Q: What does DFT-HSE06 give for SnSi₄Ge₄C in Cm, #8?
A: The energy relative to the composition-weighted average of SnSi₈C and SnGe₈C in their Cm forms is -14.92 meV atom⁻¹.